Compound; Space group; Case; Theory; Density of states within about 0.2 eV of the Fermi energy [states/eV per atom]
(001) Pt₁₂W surface; No. 204; film thickness 7.4 Å; HSE06; 0.666